| Compound | System | Theory | Remark | Result |
|---|---|---|---|---|
| MgSiO3 with an amorphous structure | one H2O molecule, at one cell's bottleneck, in a ring of 1 Mg, 5 Si and 6 O atoms, centred 1.23 Å from the nearest atom of the undisturbed glass, closest contact H to O 1.51 Å | transition-state theory on r²SCAN+rVV10 | not checked against measurements; a learned potential made the glass; bonds of the glass change; may hold only below about 10^-10 Pa; for the intact gas, which may also react with the glass; one of the path's saddles is unconfirmed, so the barrier may be too low; a lower path may be missing; uncertain by an order of magnitude or more; a real film may be far more permeable | decadic logarithm of the gas permeability coefficient in mol·m⁻¹·s⁻¹·Pa⁻¹ for that cell at infinite dilution and 25 °C -33.2 |
| ZnSnO3 with an amorphous structure | one H2O molecule, at one cell's bottleneck, in a ring of 3 Sn, 2 Zn and 5 O atoms, centred 1.67 Å from the nearest atom of the undisturbed glass, closest contact H to O 1.27 Å | transition-state theory on r²SCAN+rVV10 | not checked against measurements; a learned potential made the glass; bonds of the glass change; for the intact gas, which may also react with the glass; uncertain by an order of magnitude or more; a real film may be far more permeable | decadic logarithm of the gas permeability coefficient in mol·m⁻¹·s⁻¹·Pa⁻¹ for that cell at infinite dilution and 200 °C -43.9; decadic logarithm of the gas permeability coefficient in mol·m⁻¹·s⁻¹·Pa⁻¹ for that cell at infinite dilution and 400 °C -35.8 |